First-principles data

HSE06+D3(BJ) gives Al2InGaP3As (space group Cm) (remark: doubtful: it includes the strain energy of another functional's geometry) a mixing energy relative to In3GaP3As and Al3GaP3As in the Cm structure of 9.099 meV per atom.